| Crystal | Symmetry | Functional | Result |
|---|---|---|---|
| InBeRbCl4 | #11 | r2SCAN+rVV10 shifted to the HSE06 gap | refractive index at long wavelengths 1.81; electronic permittivity 3.29; refractive index at 589 nm 1.86; birefringence at long wavelengths 0.019; birefringence at 589 nm 0.024; Abbe number 25 |
| PuFeF6 | #2 | r2SCAN+U | formation energy -3.35 eV/atom |
| C2H7N11 | P-1 | r2SCAN+rVV10 shifted to the HSE06 gap | onset of direct absorption at 1 per μm 4.90 eV; calculated onset above band gap 0.16 eV; onset of direct absorption at 10 per μm 5.44 eV; direct absorption at 589 nm 0.00 per μm; efficiency of an ideal solar cell 0.5 μm thick by direct absorption 0.0 % |
| C42H30N2O2 | P-1 | r2SCAN+rVV10 shifted to the HSE06 gap | refractive index at long wavelengths 1.91; electronic permittivity 3.66; refractive index at 589 nm 2.04; birefringence at long wavelengths 0.375; birefringence at 589 nm 0.510; Abbe number 5.0 |